At the r²SCAN+D3(BJ) level, Ta2Se3Te (P-6m2, hexagonal) shows a density of states within about 0.4 eV of the Fermi level of 0.698 states/eV per atom.